Computed values

r2SCAN meta-GGA predicts that the (211) face of FeLiO₄Pt (space group Imma) (remark: may be polar) has a surface energy per unit area of 1.31 J/m². HSE06, with r²SCAN's spin-orbit correction predicts that CaCdSe₂ (space group R3̄m) (wavelength: 355, thickness: 2000, diameter: 50, bias: 3, gap: HSE06, bands: semilocal) has a calculated band gap energy Eg of the photodiode material of 2.48 eV. HSE06 hybrid DFT gives CoAuO2 (space group R-3m) (temperature: 300) a phonon thermal conductivity in the direction of highest conductivity at room temperature from HSE06 Boltzmann transport calculations of 87.33 W/m·K, a directionally averaged lattice thermal conductivity κL of the isotopically pure crystal at room temperature from the HSE06 phonon BTE of 74.35 W/m·K, a HSE06-BTE ratio of four-phonon to total scattering for heat-conducting modes at room temperature of 9.6 %, a mean free path above which phonons carry half of the heat at room temperature (Boltzmann transport, HSE06) of 95.4 nm, a κ_lat (a axis, 300 K, HSE06 BTE) of 87.33 W/m·K and a lattice thermal conductivity along the b axis at room temperature from the Boltzmann transport equation with HSE06 of 87.33 W/m·K. HSE06 hybrid DFT predicts that B₂BeLa₂O₇ (space group P4̄2₁m) has a volume per atom of 10.8 Å3/atom. r2SCAN meta-GGA gives the (011) face of B₄BaLa₂O₁₂Th (space group P1̄) (remark: may be polar) a surface energy per unit area of 0.79 J/m². r2SCAN meta-GGA gives OSSc₂ (space group P3̄m1) a volume per atom of 16.3 Å3/atom. r2SCAN meta-GGA gives Cs2NaP3O6S3 (space group P213) a volume per atom of 21.2 Å3/atom. r²SCAN+rVV10 predicts that the (012) face of K₃Mg₂NaO₈Si₂ (space group Pca2₁) has a surface energy per unit area of 0.91 J/m². r2SCAN meta-GGA predicts that NaCaTiV3Co4Sb6 (space group Pm) has a volume per atom of 19.7 Å3/atom. r2SCAN meta-GGA gives the (100) surface of PtSiP (space group P21/c) a workfunction of 5.31 eV. Meep, on r²SCAN gives TiRe4N3 (space group P-6m2) a wire-grid PER at 365 nm of 58.2 dB and a wire-grid polarizer transmittance at 365 nm of 59 %. r2SCAN meta-GGA predicts that monoclinic Cu₂S₃Si has a bulk modulus of 88 GPa. HSE06 hybrid DFT predicts that CaP (space group P6̄2m) has a calculated bandgap energy of 1.00 eV. r²SCAN+rVV10 gives Cd₅Mg₃Se₁₆ (space group R3̄) (temperature: 300) a lattice thermal conductivity along [001] at room temperature obtained by solving the BTE with r2SCAN force constants of 1.52 W/m·K. r2SCAN meta-GGA predicts that CuP₂Ta (space group I4̄2d) has a volume per atom of 20.0 Å3/atom. r2SCAN meta-GGA predicts that the (0001) face of Ga₂LuPt₂ (space group P3̄m1) has a surface energy per unit area of 1.14 J/m².